First-principles data

Within HSE06 on r2SCAN geometries, an O atom (bonded to 1 Ga and 3 Zn; to 1 Ga and 2 Zn without the defect; 3.03 Å from the defect) at an O vacancy with one H 2.5 Å away (charge -1; as H on metal; the missing O was bonded to 1 Ga and 3 Zn; the metals nearest to the vacant site are Ga at 1.6 Å, Zn at 1.6 Å, Zn at 1.7 Å, Zn at 2.5 Å and Ga at 3.2 Å) in amorphous Ga-Zn oxide (Ga:Zn = 1:5) (remark: such values missed their lab check; a learned potential made the glass; metals trap two of the electrons, and in HSE06 such forms are almost never as stable as charge +1) is found to have a ¹⁷O quadrupole coupling C_Q (eQV_zz/h) of 3.27 MHz.